First-principles data

Bi2Ca2Sr2O [Imm2, No. 44] / HSE06 / calculated bandgap energy 1.38 eV
La2Zn17 [R-3m], Hf substituting for La, 1 in 4 / r2SCAN+rVV10 / ΔE_sub 1.86 eV
Na3P2NO6 [Imm2, No. 44] / HSE06 / calculated bandgap energy 3.32 eV
rock-salt titanium nitride, (110) facet, 10.5 Å film / PBE / γ_surf 2.66 J/m^2